Computed values

Crystal	Symmetry	Case	Method	Remark	Result
a-InGaZnO (In:Ga:Zn = 4:1:1)	-	O atom (neighbours Ga at 1.87 Å (which has 4 O), Ga at 1.88 Å (3 O), In at 2.15 Å (5 O); 3.97 Å from the defect) at an O vacancy holding one H (charge 0; as H on metal; the missing O was bonded to 3 In and 1 Ga; nearest metals In at 2.1 Å, In at 2.4 Å, Ga at 2.6 Å, In at 3.0 Å and In at 3.0 Å)	r²SCAN	a learned potential made the glass; this form is never the stable one in HSE06	s-projected atomic spin population (PAW sphere) 0.005 electrons; l = 1 projected spin population in the atom's PAW augmentation sphere 0.054 electrons
4H-SiC	-	magnesium atom occupying a silicon lattice site, 4H polytype, charge 0, spin 1, on the quasi-cubic site of Si, about Cs symmetry, nucleus: Si with 4 C at 1.85 to 1.90 Å, 3.76 Å from the atom with the most spin, mean of 2 alike	HSE06	the isotropic part lacks core polarization	²⁹Si HFC Axx (principal value of smallest magnitude) 11.8 MHz; ²⁹Si A-tensor principal component of second-largest magnitude 14.4 MHz; largest-magnitude principal value of the ²⁹Si hyperfine tensor 15.0 MHz
AgCdSb	F-43m	-	RPBE + Boltzmann transport with electron-phonon scattering	the same calculation in r2SCAN missed its lab check; without dispersion, so weakly bound layers or chains may lie too far apart	ρph(295 K) 40.5 μΩ cm; phonon-limited electron mean free path at 295 K, calculated as ρλ divided by the phonon-limited resistivity 4.15 nm
SiF3I* → SiF2I* + F* on Ni/Si-terminated NiSi(111)	-	-	optB88-vdW//rev-vdW-DF2	the same calculation in rev-vdW-DF2 missed its lab check; only an estimate, as no saddle converged	activation barrier relative to the adsorbed reactant 0.41 eV; transition-state energy relative to the gas-phase reactant -0.07 eV
amorphous In-Ga-Zn oxide (In:Ga:Zn = 1:1:2)	-	O atom (bonded to 1 In, 1 Ga and 1 Zn; 3.20 Å from the defect) at an O vacancy holding one H (charge +1; as H on metal; the missing O was bonded to 1 In, 1 Ga and 1 Zn; nearest metals Ga at 1.6 Å, In at 2.1 Å, Zn at 2.4 Å, Zn at 3.2 Å and Zn at 3.3 Å)	r²SCAN	such values missed their lab check; a learned potential made the glass	¹⁷O QCC (C_Q) 5.34 MHz; electric-field-gradient (EFG) asymmetry η 0.61
single Si adatom on the Si-terminated (111) surface of C54-TiSi2	-	ideal cut, with a the shortest axis and c the longest	RPBE + transition-state theory with r2SCAN vibrations	the same calculation in r2SCAN missed its lab check on pure metals' adatoms; another, rearranged cut of this plane is lower; the path runs obliquely to this direction	base-10 logarithm of the defect diffusion coefficient (cm²/s) parallel to [-110] at 300 °C -7.7; log₁₀ δD (surface mass transport, cm³/s, 100 °C, along [-110], stoichiometric) -22.5; log₁₀ δD (surface mass transport, cm³/s, 300 °C, along [-110], stoichiometric) -18.0; log₁₀ δD (surface mass transport, cm³/s, 400 °C, along [-110], stoichiometric) -16.8
NH2- and NH-covered beta-phase Si3N4(0001) (6.0 and 6.0 per nm², respectively)	-	C atom (in C2H4O; bonded to H, O and C, and to N of the surface) of reacted MeCHO (turned into C2H6NO (with NH2 from the slab, on Si)), coverage 0.67 × 10¹⁴ cm⁻²	r2SCAN ΔSCF on r2SCAN+rVV10 geometries	its lab check passed, but had no case like this; other products may be lower	C 1s BE (vs. E_vac of the adsorbate-free surface, one-point calibration to experiment) 291.12 eV
Ga1 In1 O4 Zn1	P2/m	nitrogen–nitrogen complex (N_O–N_O), cation-ordered cell, minimum-energy defect configuration for every charge state	HSE06	the supercell may bias an open shell's anisotropy; not checked against measurements	formation enthalpy change ΔHf of the defect (q = +1, EF = E_VBM) at -1.5% hydrostatic volumetric strain 72 meV; strain-induced shift in formation energy under -2% in-plane biaxial strain on (001), q = +1, EF = E_VBM -207 meV; change in defect formation energy at -1% strain under uniaxial stress along [100], charge state +1, Fermi level at the VBM 28 meV; change in defect formation energy at +1% strain under uniaxial stress along [100], charge state +1, Fermi level at the VBM -31 meV
α-quartz SiO2(0001) with 9.7 geminal silanols per nm²	-	etch step (*O)SiF3 + HF(g) → *OH + SiF4(g) (HF breaking the last Si-O back bond, with a neighbouring group of the surface as the proton's relay; once the site has reacted with 1 HF), 1.44 nm² cell	transition-state theory on r2SCAN+rVV10	this method missed its lab check on barriers; a higher saddle may lie on the way	log10 of the rate per empty site in s⁻¹ for gas-phase reactant at 1 Torr crossing the barrier at 25 °C -5.3; log10 of the rate per empty site in s⁻¹ for gas-phase reactant at 1 Torr crossing the barrier at 250 °C -2.6; log10 of the rate per empty site in s⁻¹ for gas-phase reactant at 1 Torr crossing the barrier at 600 °C -1.1; log10 k_ads→TS (s⁻¹) at 25 °C, adsorbed state as reactant -4.7; log10 k_ads→TS (s⁻¹) at 250 °C, adsorbed state as reactant 2.2; log10 k_ads→TS (s⁻¹) at 600 °C, adsorbed state as reactant 5.8
Al3 Zr4	P6/mmm	Zr_Al-V_Al pair	RPBE + transition-state theory with r2SCAN vibrations	the same calculation in r2SCAN missed its lab check on diffusion in compounds; a lower path may exist	base-10 logarithm of the c-axis defect diffusivity in cm²/s at 300 °C -47.1
amorphous In-Ga oxide (In:Ga = 1:5)	-	O atom (bonded to 1 In and 2 Ga; to 2 In and 2 Ga without the defect; 3.30 Å from the defect) at interstitial H (charge +1; as a hydroxyl; nearest metals Ga at 2.4 Å, Ga at 2.6 Å, In at 2.7 Å, Ga at 2.9 Å and Ga at 3.6 Å)	HSE06 on r2SCAN geometries	such values missed their lab check; a learned potential made the glass; the sign means little, as η is near 1	¹⁷O QCC (C_Q) -3.63 MHz
extra calcium atom in amorphous hydrogenated silicon carbide (a-SiC:H) with H content of 42%	-	lowest-energy site per supercell, averaged over supercells	HSE06 on r2SCAN geometries	not checked against measurements; the glass is a bond-switching model; a charge between them is left out, as it didn't stay on the guest	transition level (+2/0) above Ev 1.44 eV
gaseous Al2(C2H6NO)2(Et)4 in the saturated vapor over solid Al2(C2H6NO)2(Et)4 (C2H6NO has SMILES NCC[O-])	-	molecular crystal, space group P21/c, 2 formula units per primitive cell	rev-vdW-DF2	this method missed its lab check on differences between like compounds; melting and decomposition are ignored; this method overstates metal-organics' vapor pressures, on average over tenfold; this functional's sublimation energies depend on the pseudopotentials	amount fraction at the temperature at which the equilibrium vapour pressure is 1 Torr 0.92
Cu(CH3N(CH3)CH2CH(CH2)O)* → Cu* + CH3N(CH3)CH2CH(CH2)O* on θ-CuAl2(001) (Al termination)	-	-	harmonic transition-state theory on RPBE//rev-vdW-DF2	the surface itself rearranges	log10 kb (s⁻¹ per site, unit coverages) at 300 °C 7.4
Mo(PF3)4(ads) → Mo(PF3)3(ads) + PF3(ads) on hexagonal MoSi2(10-11) (Si termination)	-	-	r2SCAN+rVV10//rev-vdW-DF2	the same calculation in rev-vdW-DF2 missed its lab check	activation barrier relative to the adsorbed reactant 0.67 eV
single gas-phase pair of neutral C and Re atoms	-	lowest-lying state found, unrestricted orbitals	scalar-relativistic LDA	unlike r2SCAN's	net number of unpaired electrons at 0.8 Å 1